Computed values

reaction Ta(HN(CH3)2)(N(CH3)2)(NH2)* → Ta(N(CH3)2)(NH2)* + HN(CH3)2* on N-terminated ε-TaN(10-11)
functional: rev-vdW-DF2
d(Ta–N) at the transition state for the bond being cleaved: 3.11 angstrom
magnitude of the imaginary frequency at the transition state in the rigid-slab approximation: 121 1/cm
net Bader charge on the adsorbate in the activated complex: 0.69 e
ZPE(TS) − ZPE(reactant state): -0.07 eV